Simulation summary

At the r2SCAN molecular dynamics level, the recoil ejection of HfS4 from the surface of reconstructed m-HfO₂(001) with S_O substitutions at 8.5 nm⁻², introduced after reconstruction of the bare surface (kick along the outward normal to the group HfS4 as a whole with ligands that it shared with its neighbours, which has 2 Hf-O and 7 S-Hf bonds to the surface and whose Hf lies 1.38 Å below the highest atom, 1.06 nm² cell at 0 K, one trajectory after a recoil of 17.59 eV) shows a potential energy change ΔV at 16.07 fs along the trajectory of 2.78 eV, a potential energy change ΔV at 35.16 fs along the trajectory of 5.48 eV, a potential energy change ΔV at 57.25 fs along the trajectory of 5.88 eV, a potential energy change ΔV at 86.79 fs along the trajectory of 8.54 eV, a potential energy change ΔV at 119.79 fs along the trajectory of 9.84 eV and a potential energy change ΔV at 140.79 fs along the trajectory of 10.95 eV.

According to optB88-vdW//rev-vdW-DF2, the reaction Al(EtCp)Cl2* → Al(EtCp)Cl* + Cl* on Al/Ru-terminated RuAl(110) (remark: this method puts whole depositions too far uphill; an adsorbate's ring lies on the surface, and has nearly left its metal) has a reaction energy E_rxn, non-interacting separate adsorbates of 0.22 eV.

At the r2SCAN+rVV10 level, a shorted capacitor of polar (Pca21) Hf0.5Zr0.5O2 (001) between Ti-ended TiN(111) electrodes (8 cation planes thick, ordered alloy, rock-salt TiN strained to fit the film, abrupt single-domain model, polarization counted from cubic fluorite, with La in place of all the outermost cations and 1/2 O removed for each outermost cation at its top interface, polarized toward the top interface, planes counted from the interface that the polarization points away from) (remark: not checked against measurements) shows a N(E_F) in cation plane 7 of 0.032 per eV per cation and a N(E_F) in cation plane 8 of 0.23 per eV per cation.

According to RPBE//rev-vdW-DF2, HCOOH(ads) → HCO(ads) + OH(ads) on Ir(111) at an acac precoverage of 1.9 nm⁻² (1.61 nm² cell, acac: acetylacetonate) has an E_TS − E_IS, with the adsorbed reactant as initial state of 0.54 eV and a transition-state energy relative to the separately adsorbed products of 0.38 eV.

According to HSE, Pt on Ti's site in tetragonal SrTiO3 [I4/mcm] (net spin 1 μB at charge +1 and 0 μB at charge 0) (remark: depends on the cell's size; may include a distortion of the host itself; such values missed their lab check) has an E(q = +1, R_eq of q = 0) − E(q = +1, R_eq of q = +1) of 0.78 eV, a Huang–Rhys factor in charge state +1, starting from the geometry of charge state 0 of 14, an effective phonon energy ħΩ in charge state +1, along the +1/0 configuration coordinate of 45 meV, an E(q = 0, R_eq of q = +1) − E(q = 0, R_eq of q = 0) of 0.83 eV, a Huang–Rhys factor in charge state 0, starting from the geometry of charge state +1 of 14 and an effective phonon energy ħΩ in charge state 0, along the +1/0 configuration coordinate of 48 meV.

At the rev-vdW-DF2 level, the reaction Ru(dmbd)(CO)3* → Ru(CH3C(CH)C(CH2)CH3)(CO)3* + H* on Ru(10-15) precovered with 5.9 O per nm² (1.69 nm² cell, dmbd: 2,3-dimethylbutadiene) (remark: this method missed its lab check on clean surfaces' barriers; the search may have missed a lower arrangement of the layer; the clean surface was searched harder than the layer; it binds differently on the clean surface) shows a ΔΔE_TS (covered − clean, each vs. gas phase) of 2.27 eV.

According to r²SCAN, a tin dopant on a silicon site next to a gallium dopant on a silicon site in quartz (SiO₂) [P3₂21] (in its lowest form at each charge) (remark: the pair may not be bound; not checked against measurements) has a relaxation volume (charge state -1, electron reservoir at the VBM) of 23.2 Å³, a relaxation volume (charge state -1, electron reservoir at the CBM) of 8.3 Å³, a linear strain dependence of the formation energy under in-plane biaxial tension on (001), defect charge -1, Fermi level pinned at the valence band edge of -110 meV/%, a strain sensitivity of the defect formation energy under [100] uniaxial tensile stress, signed minimum over orientations (q = -1, Fermi level at VBM) of -77 meV/% and a strain coefficient of the formation energy (tension positive) for uniaxial loading along [100] with free lateral relaxation, most positive over orientations, charge -1, Fermi level at E_V of -18 meV/%.

According to rev-vdW-DF2, the reaction HF* + O* → OH* + F* on Al/Cu-terminated θ-CuAl2(101) (remark: not checked against measurements) has a reaction energy E_rxn, non-interacting separate adsorbates of -0.82 eV.

At the HSE06 ΔSCF on r2SCAN+rVV10 geometries level, a Cl atom (in Cl3Ti; bonded to Ti; one of 3 alike) of the adsorbed product of the step TiCl4 → TiCl3* + Cl* on bare, unpassivated (110) GaAs (coverage 0.74 per nm²) (remark: not checked against measurements; the product may have lower forms; less sure, as electrons probably drifted into a level that the hole pulls down) shows a Cl 2p3/2 binding energy minus that of Cl bonded to Ti in gaseous TiCl₄ of -1.61 eV.

At the r²SCAN level, S replacing C at the 90° Lomer dislocation in C [Fd3̄m] (Burgers vector 1/2⟨110⟩, line along ⟨110⟩, glide plane (001), core structure: 5/7 ring, one defect per 10.1 Å of line) (remark: this method missed its lab check in Si; the crystal between the cell's cores is strongly sheared) shows a dislocation binding energy for a Fermi level 0.05 eV above the valence band maximum, positive if attractive of 3.41 eV and a dislocation binding energy for a Fermi level 3.5 eV above the valence band maximum, positive if attractive of 7.21 eV.

At the r²SCAN level, a Ga atom (bonded to 4 O; 3.33 Å from the defect) at interstitial H (charge -1; as a hydroxyl; nearest metals Ga at 2.4 Å, Zn at 2.5 Å, Zn at 3.1 Å, Ga at 3.1 Å and Zn at 3.2 Å) in amorphous Ga-Zn oxide (Ga:Zn = 2:1) (remark: not checked against measurements; a learned potential made the glass; it may ionize in a larger cell; metals trap two of the electrons; without the cell's charged background, about 0.2 eV higher per unit of positive charge; with the core hole its sign may differ) shows a Ga 1s binding energy shift in the initial-state approximation, relative to the Ga mean in the pristine film of 0.06 eV and an initial-state contribution to the Ga 1s binding energy shift, referenced to the same atom with no defect present of -0.13 eV.

According to optB88-vdW//rev-vdW-DF2, the reaction Co(tmeda)(C2H4)* → Co(tmeda)* + C2H4* on Co(0001) (tmeda: tetramethylethylenediamine) (remark: the same calculation in rev-vdW-DF2 missed its lab check) has an E_TS − E_IS, with the adsorbed reactant as initial state of 0.03 eV.

At the LAK on r2SCAN geometries level, an O atom (bonded to 3 Ga at 1.86 to 1.88 Å) in amorphous Ga-Zn oxide (Ga:Zn = 5:1) (defect-free, quenched sample 3) (remark: such values missed their lab check; a learned potential made the glass) shows a C_Q (e²qQ/h) of ¹⁷O of 4.74 MHz.

At the r2SCAN+rVV10 level, a free-standing (101) film of 6 cation layers cut from tetragonal (P42/nmc) ZrO2 (indexed on a 3.6 × 3.6 × 5.2 Å cell, bare, doped with 1 La for Zr and 1 F for O per 45 Å² cell, dopants in the outermost cation layer) (remark: not checked against measurements) shows a smallest La-to-F distance r_min of 3.65 Å and a mean change in the vectors of bonds distant from the dopant sites of 0.01 Å.

According to HSE, a rhenium dopant on an aluminum site in MgAl₂O₄ spinel [Fd3̄m] (remark: spin-orbit coupling matters here, and is left out; less sure for a partly filled d or f shell; the host's gap may be too narrow) has an acceptor ionization energy (-/0) of 5.81 eV and a transition level ε(-/0) measured down from the CBM of 1.37 eV.

According to HISS, a nitrogen dopant on an oxygen site next to a magnesium dopant on a zinc site in InGaZnO₄ [P2/m] (with its cations ordered, on the O site with 2 Ga + 2 Zn neighbours at a mean 2.03 Å, net spin 1 μB at charge +2 and 0 μB at charge +1, in a metastable form at charge +2) (remark: one charge is never the lowest (negative U); the pair isn't bound at some charges; this method missed its lab check) has a transition level ε(+/2+) measured from the VBM of 1.66 eV and a transition level ε(+/2+) measured down from the CBM of 2.38 eV.

At the detailed balance with unit sticking on optB88-vdW//rev-vdW-DF2 level, adsorbed NH₃ on Al-terminated NiAl(100) (remark: the same calculation in rev-vdW-DF2 missed its lab check on binding energies) shows a log10 of the desorption rate constant in s⁻¹ at 200 °C of 2.4, a log10 of the desorption rate constant in s⁻¹ at 300 °C of 4.6 and a log10 of the desorption rate constant in s⁻¹ at 400 °C of 6.1.

According to rev-vdW-DF2//r2SCAN+rVV10, the etch step HBr(g) → Br (on 1 Al) + H (on 1 O), with the surface's O-Al and O-Al parted (HBr splitting its H-Br bond, starting over Al and O) on amorphous Al₂O₃ with a surface F coverage of 7.2 nm⁻² (1.11 nm² cell) (remark: not checked against measurements; one patch of a glass that a learned potential made; other bonds change too; the surface is metastable, as it has a lower form) has a ΔE_min of the same dissociation, separated reactants → lowest product found, any bonding of -1.33 eV.

At the G0W0@ωB97X-D3(BJ)//ωB97X-D3(BJ) level, gaseous InH2Ph (name: dihydrido(phenyl)indium) (remark: not checked against measurements) shows a binding energy of the occupied level numbered 14 from the HOMO, degenerate sets counted once of 23.7 eV, a binding energy of the occupied level numbered 15 from the HOMO, degenerate sets counted once of 23.8 eV, a binding energy of the occupied level numbered 16 from the HOMO, degenerate sets counted once of 24.3 eV, a binding energy of the occupied level numbered 17 from the HOMO, degenerate sets counted once of 24.4 eV, a binding energy of the occupied level numbered 18 from the HOMO, degenerate sets counted once of 24.4 eV and a binding energy of the occupied level numbered 19 from the HOMO, degenerate sets counted once of 26.2 eV.

According to PBE0-D3(BJ)/SMD//B3LYP-D4 with 12 explicit outer waters, the complex-formation step [Sn(C₂H₃O₂)(H₂O)₃]⁺ + C₂H₃O₂⁻ → [Sn(C₂H₃O₂)₂(H₂O)₂] + H₂O in aqueous medium (ligand, in any protonation state: acetate) (remark: the same calculation in ωB97M-V/SMD missed its lab check; the method's mean absolute error on like measurements is 3.3 log units) has a log K for binding at 25 °C of 2.5.

According to RPBE//rev-vdW-DF2, the MoI₃–I bond-breaking step MoI₄* → MoI₃* + I* on Si-terminated Mo₃Si(110) with 3.7 N(CH₃)₂ nm⁻² preadsorbed (1.35 nm² cell) (remark: the barrier may be too high, as the path starts above the reactants' lowest state; the layer rearranges into a higher form than its reference, and a lower one may exist; the search may have missed a lower arrangement of the layer) has a ΔΔE_TS (covered − clean, each vs. gas phase) of 4.66 eV.

At the r²SCAN level, an O atom (bonded to 1 Ga and 3 Zn; 3.10 Å from the defect) at an O vacancy holding one H (charge +1; as H on metal; the missing O was bonded to 1 Ga and 3 Zn; nearest metals Ga at 1.9 Å, Zn at 2.0 Å, Zn at 2.5 Å, Zn at 2.6 Å and Zn at 3.5 Å) in amorphous Ga-Zn-O with Ga:Zn = 1:2 (remark: such values missed their lab check; a learned potential made the glass) shows a C_Q (e²qQ/h) of ¹⁷O of -2.89 MHz and an asymmetry parameter of the nuclear quadrupole interaction of 0.57.

At the DD-RSH-CAM level, a cerium dopant on an aluminum site in YAl₃N₄ [Cm] (an ordered alloy, on the 2a site with 4 N neighbours at a mean 1.96 Å) (remark: a charge may not be stable; not checked against measurements) shows a lowest charge state that is stable of -3 e.

At the ωB97X-D3(BJ) level, the gas-phase protolysis Mo(CH2CHCH2)4 + CH3OH → Mo(CH2CHCH2)3(CH3O) + CH3CHCH2 shows a Mo-O distance (new bond, first product) of 1.95 Å, a first-product Mayer bond order for the newly created Mo–O bond of 0.88, a q_Hirshfeld(Mo) in product 1 of 0.58 e, a H-C distance (new bond, second product) of 1.10 Å and a Mayer bond order of the new H-C bond in the second product of 0.96.